bare Cu(111), ordered monolayer of the phosphonic acid C6H2F5O3P (R-PO(OH)2 → RPO3H* + ½ H2, R = pentafluorophenyl), 3.64 molecules per nm², 2 per cell by optB88-vdW on rev-vdW-DF2 geometries (remark: not checked against measurements) => grafting energy per molecule from the vapour onto the ungrafted surface (favourable when negative) -2.00 eV